MACE-MPA-0 (machine-learned potential) run on Pt4PdZn5 (space group P4/mmm, No. 123), (110) face, t_film = 8.0 Å finished: surface energy σ = 1.40 J m⁻²
PBEsol run on Au2CuZn4 (space group R-3m, No. 166), (0001) face, t_film = 13.6 Å finished: surface energy σ = 0.94 J m⁻²
r2SCAN run on Zn5S4Se (space group I-4m2, No. 119), (100) face, t_film = 7.7 Å finished: surface energy σ = 0.51 J m⁻²
PET-OMat-S (machine-learned potential) run on LiSrBi (space group Pnma, No. 62), (100) face, t_film = 12.1 Å (remark: doubtful: the cells may differ in a second way, such as a distortion that only some of them made, so their differences needn't come from the stated change) finished: surface energy σ = 0.68 J m⁻²
MS-B86bl run on VPd2Au2 (space group I4/mmm), (110) surface, 5.9 Å film (remark: doubtful: it includes the strain energy of another functional's geometry) finished: surface energy σ = 1.58 J m⁻²
HSE06 run on FeZn2 (space group Cmcm, No. 63), (010) face, t_film = 13.9 Å (remark: doubtful: it includes the strain energy of another functional's geometry) finished: surface energy σ = 1.41 J m⁻²
r2SCAN+SOC run on CaZrP2 (space group R3m, No. 160), (11-20) face, t_film = 5.7 Å (remark: doubtful: it includes the strain energy of another functional's geometry) finished: surface energy σ = 1.34 J m⁻²
r2SCAN run on HfZrCTe (space group P-3m1, No. 164), (11-20) face, t_film = 8.7 Å finished: surface energy σ = 1.64 J m⁻²
WC run on ReGaSi (space group P4/nmm, No. 129), (110) face, t_film = 9.0 Å (remark: doubtful: it includes the strain energy of another functional's geometry) finished: surface energy σ = 2.18 J m⁻²
PBEsol run on Zr2FePd (space group P4/mmm, No. 123), (110) face, t_film = 9.0 Å finished: surface energy σ = 1.67 J m⁻²
r2SCAN run on GdCu2Si2 (space group I4/mmm, No. 139), (100) face, t_film = 7.9 Å (remark: doubtful: it includes the strain energy of another functional's geometry) finished: surface energy σ = 1.74 J m⁻²
LDA run on BaRh2In (space group R-3m, No. 166), (10-10) face, t_film = 5.3 Å finished: surface energy σ = 1.01 J m⁻²